Compound & Space group & Case & Theory & Result & measured \\
\hline
CaO$_{6}$SnTi$_{2}$ & Fm$\bar{3}$m & - & PBEsol & crystallographic density D$_{x}$ 5.003 g/cm^3; mean nearest-neighbour distance 2.098 angstrom; lattice parameter along the a axis 7.749 angstrom; average of the 12 shortest interatomic distances from the Ca site 2.740 angstrom & - \\
AsB & P6$_{3}$/mmc & (0001) in-plane biaxial strain of -3% & rev-vdW-DF2 & lattice parameter along the a axis 3.287 angstrom; unit-cell edge length c 7.317 angstrom; crystallographic density D$_{x}$ 4.158 g/cm^3; mean nearest-neighbour distance 1.898 angstrom; shortest B nearest-neighbour distance 1.898 angstrom; first-shell B bond distance (max.) 1.898 angstrom & unstrained AsB (F-43m): density 5.22 g/cm³ \\